## Ta3NbPd4 (I4/mmm)
SevenNet-0 (machine-learned potential) results
E_form: -0.2 eV/atom

## RbH2PO3S (Cm, no. 8)
DFT (PBEsol) results
E_form: -1.6 eV/atom

## Sc8Si5C (I-4, no. 82)
r2SCAN meta-GGA results
E_form: -0.7 eV/atom

## Ta3W2V (P4/mmm)
SevenNet-0 (machine-learned potential) results
E_form: -0.1 eV/atom

## Sc6YGaO12 (R-3, no. 148)
MACE-MPA-0 (machine-learned potential) results
E_form: -3.5 eV/atom

## CaCu3B2 (P6/mmm, no. 191)
SCAN results
remark: doubtful: it includes the strain energy of another functional's geometry
E_form: 0.1 eV/atom

## Ba3SeTe2 (Immm, no. 71)
DFT (PBEsol) results
E_form: -1.9 eV/atom

## CdHgS2 (Cm)
N12 results
E_form: -0.3 eV/atom

## Si6C3Sn2Ge (Fmm2, no. 42)
rSCAN results
remark: doubtful: it includes the strain energy of another functional's geometry
E_form: 0.4 eV/atom

## WNi3Cd2 (P4/mmm, no. 123)
TPSS results
E_form: 0.1 eV/atom

## Ti6Al2O (Fm-3m, no. 225)
HSE06 hybrid DFT results
E_form: -0.9 eV/atom

## SiGe2P3 (P-1, no. 2)
SCAN+rVV10 results
E_form: 0.0 eV/atom

## V4Rh (C2/m, no. 12)
DFT-LDA results
remark: doubtful: it includes the strain energy of another functional's geometry
E_form: -0.2 eV/atom

## LaY2Cu (P4/mmm, no. 123)
DFT (PBEsol) results
E_form: -0.1 eV/atom

## Hg2Zn3S3Te2 (R3m, no. 160)
MACE-MPA-0 (machine-learned potential) results
E_form: -0.4 eV/atom

## SrPbCu4O4 (I-4m2, no. 119)
MACE-MPA-0 (machine-learned potential) results
E_form: -1.1 eV/atom